Simulation summary

Compound	Symmetry	Case	Method	Surface energy [J/m2]
(11-20)-oriented FrPbCO3F surface	#187	5.4 Å film	PET-MAD-S 1.6 (machine-learned potential)	0.21
(11-20)-oriented AcScTeO6 surface	#149	8.0 Å film	DFT (PBEsol)	1.26